According to MACE-MPA-0 (machine-learned potential), Al2BAs3 (P3m1) (+3% biaxial strain in the (0001) plane) has a strain-induced change in total energy of 17.78 meV/atom and an average in-plane stress (tensile positive) of 4.520 GPa.
According to r²SCAN, hexagonal MgZrSe2 (P63/mmc) has an atomic volume of 20.2 Å^3/atom.